DFT results

DD-RSH-CAM run on tetragonal Al6GaYN8 (No. 111), neutral vacant aluminum site (site 2 of 3), supercell size: 32 atoms finished: theoretical maximum gap around the Fermi energy = 0.954 eV, theoretical HOMO-LUMO gap = 0.000 eV, net spin magnetization integrated over the cell = 3 μB, largest local spin magnetic moment μ_spin = 0.566 μB